| formula | symmetry | system | theory | remark | result |
|---|---|---|---|---|---|
| monoclinic WTiSiGe3 | C2, monoclinic | - | DFT-r2SCAN | - | a-axis length 4.832 Å; b-axis length 8.680 Å; c-axis length 4.939 Å; density 8.776 g/cm3; average nearest-neighbor distance 2.551 Å; lattice angle β of the conventional cell 119.2 deg |
| monoclinic TaNb7AsP7 | P2, monoclinic | neutral niobium vacancy defect (site 3 of 5), 32-atom cell, from the pure elements | rev-vdW-DF2 | doubtful: it includes the strain energy of another functional's geometry | ΔE_f 4.19 eV |
| MnPd5As | P4/mmm | - | PBEsol+DMFT | - | maximum dynamically screened moment of a d shell in the paramagnetic state 4.227 μB; instantaneous d-shell moment (maximum over sites) 4.291 μB |
| tetragonal Ru2CoNi2Al5 | P4/mmm, tetragonal | molybdenum substitutional on ruthenium, 1 in 8 | DFT-r2SCAN | - | electronic density of states near the Fermi level (within about 0.4 eV) 0.403 states/eV per atom; spin polarization P close to the Fermi level 8.61 %; total spin moment per cell 4.521 μB |